Simulation summary

B3LYP-D4/C-PCM with no outer waters predicts that [B(C3H3O4)(OH)2(H2O)]⁰(aq) (tetrahedral, singlet, ligand bound by 1 carboxyl O, protonated at carboxyl O; ligand, in any protonation state: malonate) has a bond length from B to the ligand's carboxyl O of 1.490 Å, a bond length from B to hydroxide of 1.403 Å and a bond length from B to water of 1.686 Å.